DFT-PBEsol predicts that titanium-site hafnium (HfTi) (site 2 of 2) in Th2S3-type Ti₂O₃ (substituted fraction x = 1/16) has a substitution energy E_sub of -0.23 eV.

DFT-r2SCAN gives cobalt-site iridium (IrCo) in fluorite-type CoSi₂ (substituted fraction x = 1/8) a substitution energy E_sub of -0.17 eV.

PBEsol+DMFT predicts that a tetragonal MnAu₂Ag(100) slab (#119) (4.0-Å-thick slab) has a calculated bandgap energy of 0.00 eV.

PET-OMat-S (machine-learned potential) predicts that ruthenium-site iron (Fe_Ru) (8-fold site) in tetragonal V₄Ru₃Co (#123) (substituted fraction x = 1/12) has a substitution energy E_sub of 0.14 eV.

DFT-HSE06 gives a tetragonal Cs₂SnCl₂At₂(100) slab (#139) (8.3-Å-thick slab) a calculated bandgap energy of 2.48 eV.

DFT-r2SCAN gives the (010) surface of Co3PdNi6 (P21/m) (3.5 Å film) a magnetization M of 1.13 μB per atom.

MACE-MPA-0 (machine-learned potential) predicts that tetragonal V₄Pd₅ (#139) has an elastic tensor component C44 of 93.46 GPa, a νH of 0.332, a longitudinal wave velocity of the polycrystalline aggregate of 5.040 km s⁻¹, a shear sound speed (polycrystalline) of 2.529 km s⁻¹ and an elastic Debye temperature θD of 346.1 K.

WC predicts that the (10-10) surface of CaCu2Si (P63/mmc) (3.5 Å film) has an E_vac − EF of 3.11 eV.

DFT (LDA) predicts that a neutral H interstitial in rock-salt YSe (Fm-3m) (32-atom cell, Se-rich) (remark: doubtful: it includes the strain energy of another functional's geometry) has a formation energy E_f of -0.29 eV.

DFT-r2SCAN gives orthorhombic Sc₂SbBi (#57) a ΔEf of -1.00 eV atom⁻¹.

DFT-r2SCAN gives tantalum-site lutetium (LuTa) in wolframite-type ScTaO₄ (#13) (Lu doping level: 12.5%) a length of lattice vector a of 4.821 Å, a unit cell dimension b of 5.726 Å, a lattice parameter c of 5.153 Å, a mean dopant-site bond length (CN = 6) of 2.170 Å and a volumetric strain based on volume per atom of 1.798 %.

DFT-PBEsol predicts that silicon-site manganese (MnSi) in beta-MoSi₂ (#180) (substituted fraction x = 1/18) has a substitution energy E_sub of 1.26 eV.

DFT-r2SCAN predicts that tetragonal CoNiCu (#99) has a density of states within about 0.4 eV of the Fermi energy of 0.858 states/eV per atom, a spin polarization near EF of -64.36 % and a maximum site-projected spin moment of 1.984 μ_B.

DFT-HSE06 gives a neutral francium-on-rubidium antisite (FrRb) in rhombohedral FrRb₂Ag₃Sb₂ (#166) (vs. pure elements, 32 atoms/cell) (remark: doubtful: it includes the strain energy of another functional's geometry) a formation energy E_f of 0.27 eV.

DFT-PBEsol gives monoclinic Nb₂Mo₇W₅ (#6) a volume per atom of 15.7 Å3/atom.

TM gives a TlSe-type InGaTe₂(100) slab (#140) (8.3-Å-thick slab) a calculated bandgap energy of 0.48 eV.

DFT (LDA) gives rhombohedral Mg₄PtSn (#166) (remark: doubtful: it includes the strain energy of another functional's geometry) a ΔEf of -0.38 eV atom⁻¹.

DFT-PBEsol predicts that monoclinic BaIrPtS₄O₂ (#5) (remark: doubtful: the cell and its end members may not have kept one structure) has a formation energy referenced to the P312 phases of BaIrPtO₆ and BaIrPtS₆ of -5.226 meV/atom.

DFT-r2SCAN predicts that a neutral aluminum-on-yttrium antisite (AlY) in orthorhombic YCu₃Al₂ (#63) (supercell of 24 atoms) has a density of states within about 0.4 eV of the Fermi energy of 0.402 states/eV per atom.

DFT-r2SCAN gives a neutral silicon vacancy (VSi) in orthorhombic Cd₂SiO₄ (#70) (supercell of 28 atoms) a calculated widest band gap in the vicinity of the Fermi level of 0.497 eV and a calculated ε(lowest unoccupied) − ε(highest occupied) of 0.297 eV.

DFT-PBEsol predicts that Si3C (P-6m2) has a density of states within about 0.4 eV of the Fermi energy of 0.204 states/eV per atom.

DFT-PBEsol predicts that monoclinic La₃Pd₃Ag₃Al₅Ga (#8) (pair in the close arrangement) has a density of states within about 0.4 eV of the Fermi energy of 0.662 states/eV per atom and a pair interaction energy (negative = attractive) of 0.009 eV.

PBEsol+DMFT predicts that an isolated sheet of monoclinic NbMn₂S₆ (#12) (1 ML) has a calculated bandgap energy of 0.00 eV.

DFT-PBEsol predicts that the (100) surface of GaAl4AsSb4 (Imm2) (4.3 Å film) has an ionization energy of 5.20 eV.